First-principles data

Compound; Symmetry; System; Method; Calculated energy band gap [eV]
O6 Sn1 Sr2 Zr1; P4/m; (001) biaxial strain, ε = +2%; HSE06; 4.83